initially bare Si(111), with adatoms and rest atoms (2×2), after adsorbing 11.7 I per nm², removal of one surface atom as SiI3(g), 1.53 nm² cell
functional: RPBE//r2SCAN+rVV10
remark: not checked against measurements; a rebuilt layer, which a real surface needn't reach; an upper bound
lowest-energy removal cost among the sites examined, any ligands taken off the surface: -0.16 eV